CoAuO2 (R-3m), (01-15) surface, no spin; DFT-r2SCAN; E_vac − EF 5.1 eV
Ir5InGa4(001) slab (P4/mmm, No. 123); DFT-r2SCAN; E_vac − EF 3.7 eV
Ba3MgSe2S3 (P63/mcm), (11-20) surface; r2SCAN+rVV10; E_vac − EF 2.5 eV
NdNiGe(101) slab (Pnma, No. 62), ISPIN = 1; DFT-r2SCAN; E_vac − EF 2.6 eV
AcTe(100) slab (Fm-3m, No. 225); DFT-PBE; E_vac − EF 2.6 eV
antiperovskite Sr3SnO (Pm-3m), (211) surface; DFT-PBE; E_vac − EF 2.3 eV
ullmannite-type NiSbSe(100) slab, ISPIN = 1; r2SCAN+rVV10; E_vac − EF 4.8 eV
Hf2Ga3Bi(010) slab (Cmcm, No. 63); DFT-r2SCAN; E_vac − EF 4.2 eV
YRh(010) slab (Cmcm, No. 63); DFT-PBE; E_vac − EF 3.3 eV
L12 ScPt3(111) slab (Pm-3m, No. 221); DFT-PBE; E_vac − EF 4.8 eV
Li2Y2Cu2P3(0001) slab (P-3m1, No. 164); DFT-r2SCAN; E_vac − EF 1.7 eV
TbAlCH(0001) slab (R-3m, No. 166); DFT-r2SCAN; E_vac − EF 3.2 eV
VMn(110) slab (P4/nmm, No. 129), ISPIN = 1; DFT-PBE; E_vac − EF 4.6 eV
AcPt2Pb2(111) slab (P2_1/m, No. 11); DFT-r2SCAN; E_vac − EF 3.8 eV
LaCu(110) slab (Pm-3m, No. 221); DFT-r2SCAN; E_vac − EF 2.7 eV
BaLa3SnSb(001) slab (P4/nmm, No. 129); DFT-PBE; E_vac − EF 1.7 eV
L12 Pt3Zn(111) slab; DFT-r2SCAN; E_vac − EF 5.2 eV
KY2Ga6(0001) slab (P6/mmm, No. 191); DFT-PBE; E_vac − EF 1.6 eV
Y3Rh2(10-11) slab (R-3, No. 148); r2SCAN+rVV10; E_vac − EF 3.1 eV
LaMgSi (Pnma), (001) surface; DFT-r2SCAN; E_vac − EF 2.4 eV
Ni2Be (I4/mmm), (103) surface, no spin; DFT-PBE; E_vac − EF 5.1 eV
Hf7Rh8Hg3Cd2(001) slab (P4/mmm, No. 123), alternative termination; r2SCAN+rVV10; E_vac − EF 4.6 eV
LiZr2Te3(0001) slab (P6_3/mmc, No. 194); r2SCAN+rVV10; E_vac − EF 2.7 eV
ThBi(111) slab (Pm-3m, No. 221); DFT-PBE; E_vac − EF 3.4 eV
orthorhombic MoGe2(100) slab; DFT-r2SCAN; E_vac − EF 4.8 eV
tetragonal WSi2 (I4/mmm), (110) surface; DFT-r2SCAN; E_vac − EF 4.2 eV; vs experiment: WSi2 (I4/mmm): work function 4.62 eV
Na2Ca2Ta3O10(001) slab (I4/mmm, No. 139); DFT-r2SCAN; E_vac − EF 2.1 eV
Ca2Ir2Si(11-1) slab (C2/c, No. 15); DFT-r2SCAN; E_vac − EF 2.9 eV
Ac2Ru(100) slab (I4/mcm, No. 140); DFT-PBE; E_vac − EF 2.4 eV
Ba3Pb5(110) slab (Cmcm, No. 63); DFT-PBE; E_vac − EF 2.9 eV
WB3(10-11) slab (P-3m1, No. 164); DFT-r2SCAN; E_vac − EF 4.7 eV
LiRu2Al3(100) slab (Cmmm, No. 65); r2SCAN+rVV10; E_vac − EF 4.5 eV